DFT results

The neutral point defect Va$_\text{Ga}$ in A15 Nb$_{3}$Ga (32 atoms per supercell) was studied in PBEsol, where its density of states N(E) averaged over approximately E$_{F}$ ± 0.4 eV equals 1.260 states/eV per atom.

Within PBEsol, Cd$_{4}$SnSiO$_{8}$ (F$\bar{4}$3m, #216) is found to have an E$_{f}$ of -1.52 eV per atom.